BeCd2S3 in I-4m2
functional: DFT-PBEsol
elastic constant C33: 106.3 GPa
elastic constant C44: 30.41 GPa
Poisson's ratio (Hill average): 0.344
longitudinal speed of sound in a polycrystal: 4.849 km/s
transverse speed of sound in a polycrystal: 2.365 km/s
elastic Debye temperature: 287.8 K